DFT results

Compound, System, Theory, Remark, Transition-state energy relative to the adsorbed reactant [eV], "Ea,rev (from separately adsorbed products) [eV]"
decomposition of surface-bound CH3CH2I to surface-bound CH3CHI and H on Ru(0001) with 5.9 coadsorbed Cl atoms per nm², supercell area of 1.02 nm², RPBE//rev-vdW-DF2, "the barrier may be too high, as the path starts above the reactants' lowest state", 1.48, 0.56